crystal; symmetry; case; functional; result
SnGe(1 0 0) slab; Pmma; 4.3 Å slab, dangling bonds saturated with H; LDA; electron affinity 3.65 eV
Pb6S5Se; C2/m; -; HSE06@PBE; computed min. direct gap 0.635 eV
InGa2N3; I-4m2; Ge substituting for Ga, under +2% of biaxial strain in the (001) plane (on the ordered crystal's own axes), 1 in 10; PBEsol; substitutional energy 1.19 eV
thortveitite-type V2Cd2O7(1 1 0) slab; -; t_film = 5.5 Å; PBE; computed min. direct gap 2.594 eV